First-principles data

r2SCAN run on Cl at the Σ9 (221)[1-10] symmetric tilt grain boundary in fcc Cu, most stable site, one solute atom per 0.77 nm² finished: nearest Cu neighbour distance from the Cl solute = 2.41 Å, Bader charge of solute Cl = -0.63 e, Cl solute Voronoi volume = 13.3 Å³